Computed values

single layer of SnS-type SnS, at +2% strain along the zigzag axis with the other axis held, relaxed from a polar start | r2SCAN+rVV10 (remark: not checked against measurements) | shortest Sn-S distance (Sn with 5 neighbors) 2.56 Å | longest Sn-S distance (Sn with 5 neighbors) 3.32 Å